Simulation summary

Crystal, Symmetry, System, Functional, Remark, Result
monoclinic ordered Ga0.25Al0.75P0.5As0.5, "Pm, no. 6", "silicon dopant on a gallium site (Si_Ga), 1 of 4 replaced", DFT-r2SCAN, doubtful, total magnetization of the cell 0.165 Bohr magnetons; largest local spin magnetic moment μ_spin 0.026 Bohr magnetons
monoclinic ordered Na0.5Li0.5NbBr6, "Pc, no. 7", "tellurium dopant on a bromine site (Te_Br) (site 4 of 12), 1 of 24 replaced", r2SCAN+D3(BJ), doubtful, total magnetization of the cell 0.111 Bohr magnetons; largest local spin magnetic moment μ_spin 0.055 Bohr magnetons
hexagonal ordered W0.75Mo0.25Te2, "P-6m2, no. 187", "arsenic dopant on a tellurium site (As_Te) (site 1 of 4), 12.5% As doping", r2SCAN+rVV10, "doubtful: the cells may differ in a second way, such as a distortion that only some of them made, so their differences needn't come from the stated change", total magnetization of the cell 0.406 Bohr magnetons; largest local spin magnetic moment μ_spin 0.162 Bohr magnetons
InAl5P6, P3m1, "neutral P vacancy (site 2 of 6), 48-atom cell", DFT-PBEsol, "doubtful: the moment doesn't fit the electron count, so bands are partly filled on this k-mesh", total magnetization of the cell 0.559 Bohr magnetons; largest local spin magnetic moment μ_spin 0.030 Bohr magnetons
rhombohedral ordered Na0.5Li0.5TaO3, "R3, no. 146", "titanium dopant on a tantalum site (Ti_Ta) (site 2 of 2), 1 of 8 replaced", DFT-r2SCAN, doubtful, total magnetization of the cell 1 Bohr magnetons
hexagonal ordered In0.5Ga0.5Se, "P63mc, no. 186", "mercury dopant on a gallium site (Hg_Ga), (0001)-oriented, in-plane biaxial strain of -1.5%, 1 of 8 sites doped", r2SCAN+rVV10, "doubtful: the moment doesn't fit the electron count, so bands are partly filled on this k-mesh", total magnetization of the cell 0.556 Bohr magnetons; largest local spin magnetic moment μ_spin 0.032 Bohr magnetons
rhombohedral AuNa3S2, "R-3c, no. 167", "arsenic dopant on a sulfur site (As_S), 12.5% As doping", DFT-PBE, -, total magnetization of the cell 1 Bohr magnetons; largest local spin magnetic moment μ_spin 0.759 Bohr magnetons
trigonal Al4As3Bi, "P3m1, no. 156", "neutral arsenic vacancy (V_As) (site 1 of 3), supercell of 32 atoms", SCAN, doubtful, total magnetization of the cell 0.425 Bohr magnetons; largest local spin magnetic moment μ_spin 0.055 Bohr magnetons
cubic ordered Sc0.25Al0.75N, "Pm-3m, no. 221", "neutral aluminum vacancy (V_Al), supercell of 32 atoms", DFT-r2SCAN, "doubtful: the moment doesn't fit the electron count, so bands are partly filled on this k-mesh", total magnetization of the cell 1.354 Bohr magnetons; largest local spin magnetic moment μ_spin 0.125 Bohr magnetons
orthorhombic Au3AgCs4O4, "Fmm2, no. 42", "lead dopant on a gold site (Pb_Au) (site 1 of 2), 1 of 9 replaced", DFT-r2SCAN, -, total magnetization of the cell 1 Bohr magnetons; largest local spin magnetic moment μ_spin 0.049 Bohr magnetons
α-Si3N4, P31c, "C substituting for N (site 2 of 4), 1 in 16", revTPSS, doubtful, total magnetization of the cell 0.996 Bohr magnetons
orthorhombic ordered Mg0.25Zn0.75O, "Amm2, no. 38", "nitrogen dopant on an oxygen site (N_O) (next to 1 Mg and 3 Zn), 1 of 16 replaced", DFT (LDA), -, total magnetization of the cell 1 Bohr magnetons; largest local spin magnetic moment μ_spin 0.310 Bohr magnetons
trigonal Ga6AsN5, "P31m, no. 157", "lead dopant on a gallium site (Pb_Ga) (site 2 of 3), 1 of 18 replaced", DFT-PBEsol, doubtful, total magnetization of the cell 0.926 Bohr magnetons
tetragonal InLiO2, "P4/nmm, no. 129", "manganese dopant on a lithium site (Mn_Li), (001) biaxial strain ε∥ = +1.5% (ordered-cell indexing), 12.5% Mn", LDA+U, "doubtful: the moment doesn't fit the electron count, so bands are partly filled on this k-mesh", total magnetization of the cell 4.889 Bohr magnetons; largest local spin magnetic moment μ_spin 4.303 Bohr magnetons
rutile TiO2, P42/mnm, "P substituting for O, 1 in 16", DFT-PBE, -, total magnetization of the cell 1 Bohr magnetons; largest local spin magnetic moment μ_spin 0.384 Bohr magnetons
tetragonal ordered Hf0.5Zr0.25Ti0.25O2, "P-4m2, no. 115", "phosphorus dopant on an oxygen site (P_O) (next to 2 Hf and 1 Ti), 1 of 16 replaced", DFT-PBE, "doubtful: the moment doesn't fit the electron count, so bands are partly filled on this k-mesh", total magnetization of the cell 0.875 Bohr magnetons; largest local spin magnetic moment μ_spin 0.212 Bohr magnetons